DFT results

Within PBEsol with a finer k-mesh on r²SCAN+rVV10 geometries, an orthorhombic (Pca2_1) Hf₀.₅Zr₀.₅O₂(001) ferroelectric capacitor with N-terminated TiN(111) electrodes at zero bias (8 cation planes thick, ordered alloy, rock-salt TiN strained to fit the film, abrupt single-domain model, polarization counted from cubic fluorite, with 1 O added for each outermost cation at its top interface, polarized away from the top interface) (remark: not checked against measurements; an electrode reconstructed; an electrode reconstructed in the reference capacitor; includes any change in the interface's reconstruction) is found to have an uncorrected ΔEox (stoichiometric → oxidised interface, vs. O₂ at 0 K) of -2.47 eV per O added. a shorted capacitor of polar (Pca21) Hf0.5Zr0.5O2 (001) between O-ended IrO2(100) electrodes (8 cation planes thick, ordered alloy, rutile IrO2 strained to fit the film, abrupt single-domain model, polarization counted from cubic fluorite, with 1/2 O added for each outermost cation at its top interface, polarized toward the top interface) was studied in PBEsol on r²SCAN+rVV10 geometries (remark: not checked against measurements; an electrode reconstructed; the reference film became distorted at an interface; includes any change in the interface's reconstruction), where its uncorrected ΔEox (stoichiometric → oxidised interface, vs. O₂ at 0 K) equals -0.95 eV per O added. Within r²SCAN+rVV10, a metal-ferroelectric-metal stack of (001)-oriented Pca2_1 Hf₀.₅Zr₀.₅O₂ and Si-terminated CoSi₂(001) at zero bias (8 cation planes thick, ordered alloy, fluorite-type CoSi2 strained to fit the film, abrupt single-domain model, polarization counted from cubic fluorite, with 1/2 O added for each outermost cation at its top interface, polarized away from the top interface) (remark: not checked against measurements; the electrode is strained by up to 5.1%; includes any change in the interface's reconstruction) is found to have an uncorrected ΔEox (stoichiometric → oxidised interface, vs. O₂ at 0 K) of -4.08 eV per O added. Within PBEsol with a finer k-mesh on r²SCAN+rVV10 geometries, (001)-oriented polar orthorhombic HfO₂ (space group Pca2_1) between short-circuited (110)-oriented tungsten electrodes (8 cation planes thick, bcc W strained to fit the film, abrupt single-domain model, polarization counted from cubic fluorite, with 1/2 O added for each outermost cation at its top interface, polarized toward the top interface) (remark: not checked against measurements; includes any change in the interface's reconstruction) is found to have an uncorrected ΔEox (stoichiometric → oxidised interface, vs. O₂ at 0 K) of -4.00 eV per O added.